With r2SCAN, we obtain for K2ThF6 (Immm) a K 3p electron count per atom (filled states) of 6.0, a mean energy of the filled potassium 3p states measured from the valence band edge of -8.86 eV, a Th 6d electron count per atom (filled states) of 1.1, a mean energy of the filled thorium 6d states measured from the valence band edge of -2.02 eV, a Th 5f electron count per atom (filled states) of 0.6 and a mean energy of the filled thorium 5f states measured from the valence band edge of -0.98 eV.